AlInO3 in R3c, (11-20) surface, 5.2 Å film / r2SCAN / IP 6.61 eV
Co2ZrSi2 in I4/mmm, no. 139, neutral antisite Si on the Zr sublattice (Si_Zr), pure-element reservoirs, 25-atom supercell / PBEsol / defect formation enthalpy ΔHf 4.37 eV
HfTiSi4 (110) in F222, no. 22, slab thickness = 4.3 Å / PBE / work function 3.61 eV
PbSnSe2 in R-3m, no. 166 / PBEsol / computed ε(lowest unoccupied) − ε(highest occupied) 0.075 eV
MgCdF4 (100) in Cmmm, no. 65, slab thickness = 13.9 Å / HSE06@PBE / computed smallest valence-to-conduction band gap at the same k-point 5.189 eV
stishovite (silica) in P42/mnm, no. 136, (100)-oriented surface, slab thickness = 10.5 Å / AM05 (remark: doubtful: it includes the strain energy of another functional's geometry) / γ_surf 1.39 J/m² [experimental value: SiO2 (amorphous): mean surface energy 0.259 J/m² (296 K, heat of solution)]
Mg3Zn2O5 in C2/m, (100) surface, 13.0 Å film / LDA / electron affinity (EA) 3.96 eV
Sb4SSeTe4 in Cm / PBE+D3(BJ) / length of lattice vector a 19.48 angstrom / b 4.168 angstrom / length of lattice vector c 7.216 angstrom / ρ_calc 6.335 g cm⁻³ / average distance from each atom to its closest neighbor 2.899 angstrom / conventional unit cell angle β 97.14 °
schiavinatoite (BNbO4), (110)-oriented surface, slab thickness = 4.4 Å / SevenNet-l3i5 (machine-learned potential) / γ_surf 1.27 J/m²
LaIrSi3 in I4mm, no. 107, Pd-on-Ir substitution (Pd_Ir), 1 out of 5 / r2SCAN / length of lattice vector a 4.302 angstrom / length of lattice vector c 9.826 angstrom / average bond length at the dopant site (5 nearest neighbors) 2.446 angstrom / relative variation of the volume per atom 0.265 %
InBP2 (11-20) in R3m, no. 160, slab thickness = 3.6 Å / LDA / IP 5.57 eV
MoO3 in Pm-3m, neutral Cu interstitial, 32-atom cell / LDA / near-Fermi-level density of states (DOS, window half-width ≈ 0.4 eV) 0.251 states/eV per atom